Simulation summary

Calculations on Si₅C (space group P6̄m2) with optB86b-vdW yield a theoretical band-gap energy of 0.00 eV.